compound; symmetry; system; lab value; theory; remark; result
2H-silicon; -; (10-10) face, 6.7 Å film, hydrogen-capped; -; PBE0@PBE; doubtful: differences from other cells or methods may come from unequal k-meshes, smearings or other settings; electron affinity 2.99 eV
Bi2Sb4Se6Te3; C2/m; -; -; r2SCAN+D3(BJ); -; mean spacing of the layers 9.873 Å
Cu2Al3 intermetallic; #164; -; -; revPBE; -; calculated band gap 0.00 eV
Laves phase KBi2; -; -; -; vdW-DF-cx; doubtful: the k-mesh, or the interpolation on it, may be too coarse; formation energy -0.42 eV per atom
Hf3S4Se2; -; neutral S-on-Se antisite (site 1 of 2) in a sheet, 27-atom cell; -; DFT-PBE; -; ionization energy 6.05 eV
GeSi2; #8; neutral germanium vacancy defect (Vac_Ge) (site 4 of 4), 36-atom cell, Ge-rich; -; vdW-DF-C09; doubtful: it includes the strain energy of another functional's geometry; formation energy 3.12 eV
AgGaSSe; Cc; (010) surface, 12.3 Å film; -; DFT-PBEsol; -; surface energy 0.37 J/m²
hafnium zirconium vanadium hydride (HfZrV4H8); #82; -; -; PET-OMat-S (machine-learned potential); -; "transverse speed of sound in a polycrystal 2.989 km/s; elastic Debye temperature 493.0 K"
indium gallium sulfide (InGaS3); #155; (10-10) face, 7.4 Å film; -; DFT-PBEsol; -; electron affinity 4.83 eV
Pd2GeSi; #26; -; -; MACE-MPA-0 (machine-learned potential); -; lowest optical phonon at the zone centre (negative if imaginary) 78.52 cm⁻¹
Sn; -; (001) film, about 9 Å thick, with As for the outermost Sn; -; WC; -; density of states within about 0.2 eV of the Fermi level 0.632 states/eV per atom
BiSeI; Pnma; (010) surface, 4.2 Å film; -; MACE-MPA-0 (machine-learned potential); -; surface energy 0.18 J/m²
Pt4GeSi; #12; neutral platinum-on-germanium antisite (Pt_Ge), 24-atom cell; -; DFT-r2SCAN; -; density of states within about 0.4 eV of the Fermi level 0.384 states/eV per atom
LiAg2Cd intermetallic; #225; (110) face, 9.4 Å film; -; PET-MAD-S 1.6 (machine-learned potential); -; surface energy 0.73 J/m²
magnesium zinc fluoride (MgZnF4); #65; -; -; SevenNet-l3i5+D3(BJ) (machine-learned potential); -; volume 11.5 Å³ per atom
magnesium iron boride (Mg3FeB8); #65; magnesium-site manganese (Mn_Mg) (site 2 of 2), 1 in 6; -; DFT-PBE; -; "lattice constant a 6.662 Å; lattice constant b 10.46 Å; lattice constant c 3.012 Å; mean distance from the doped site to its 12 nearest neighbours 2.378 Å; change in volume per atom -2.172 %"
hafnium zirconium titanium nitride (HfZrTiN3); #156; neutral hafnium vacancy defect (Vac_Hf), 24-atom cell; -; DFT-PBE; -; "mean outward shift of the defect site's first shell of neighbours 0.096 Å; largest shift of a host atom 0.132 Å"
B2CTe; #160; 2D form, 3 layers; -; optB86b-vdW; doubtful; work function 4.38 eV
yttrium scandium nitride (YSc4N5); #166; neutral nitrogen vacancy defect (Vac_N) (site 3 of 3), 30-atom cell; -; DFT-PBEsol; -; "calculated widest gap near the Fermi level 0.444 eV; calculated gap between filled and empty levels 0.000 eV"
delafossite CuInO2; R-3m; (11-20) surface, 6.6 Å film; -; r2SCANh; -; ionization energy 5.09 eV
GeBi2S2Te2; -; sulfur-site selenium (Se_S) (6-fold site) in a sheet, 1 in 8; -; DFT (LDA); doubtful: it includes the strain energy of another functional's geometry; substitution energy 0.26 eV
lithium lanthanum silicide (Li3La3Si4); #38; -; -; DFT-PBE; doubtful: the cell and its end members may not have kept one structure; energy of mixing from La3Si2 and Li3Si2 in the P4/mbm structure 163.6 meV/atom
Ruddlesden-Popper Ba2ZrO4; #139; -; -; HSE06@PBE; -; calculated band gap 4.97 eV
gallium indium nitride (GaIn3N4); #215; -; -; DFT-PBE; -; lattice constant a 4.916 Å
Ga5AsSb4; Imm2; -; -; DFT-PBE; -; lowest optical phonon at the zone centre (negative if imaginary) 47.77 cm⁻¹
TiGeSi; #43; (010) face, 6.4 Å film; -; DFT-PBE; -; density of states within about 0.2 eV of the Fermi level 0.949 states/eV per atom
rutile-type magnesium hydride; -; (001) face, 4.5 Å film; -; DFT-PBEsol; -; ionization energy 4.94 eV
Ir2Ni intermetallic; #164; -; -; DFT-PBE; -; "density of states within about 0.2 eV of the Fermi level 1.352 states/eV per atom; mean Fermi velocity 3.797 10⁵ m/s; spin polarisation near the Fermi level -9.96 %; largest spin moment on one atom 0.173 μB"
10H-lead iodide; #156; -; PbI2 (hexagonal, P-3m1): density 6160 kg/m³ (298 K); r2SCAN+D3(BJ); -; "lattice constant a 4.582 Å; lattice constant c 35.44 Å; density 5.939 g/cm³; mean distance to the nearest neighbour 3.242 Å; mean spacing of the layers 7.089 Å"
ScInO3; R3c; -; -; DFT-PBE; doubtful: it includes the strain energy of another functional's geometry; formation energy -2.51 eV per atom
tantalum tungsten molybdenum phosphide (TaWMoP3); #38; (010) face, 9.7 Å film; -; DFT-PBEsol; -; density of states within about 0.2 eV of the Fermi level 0.656 states/eV per atom
vanadium manganese cobalt antimonide (V2MnCoSb2); #160; (11-20) face, 8.3 Å film; -; DFT-PBE; doubtful; surface energy 1.74 J/m²